{"compound": "trigonal CaAt₂", "space_group": "P3̄m1, No. 164", "system": "+1% biaxial strain in the (0001) plane", "method": "MS1", "electron effective mass m* [m0]": 0.23}
{"compound": "SnGe2O6", "space_group": "P-31m", "method": "r²SCAN", "electron effective mass m* [m0]": 0.22}
{"compound": "monoclinic CCl₃F₃Si", "space_group": "C2/m, No. 12", "method": "rVV10", "electron effective mass m* [m0]": 1.98}
{"compound": "Cs2TlCl5", "space_group": "I4mm", "system": "-1.5% uniaxial strain along [110]", "method": "LAK", "electron effective mass m* [m0]": 0.63}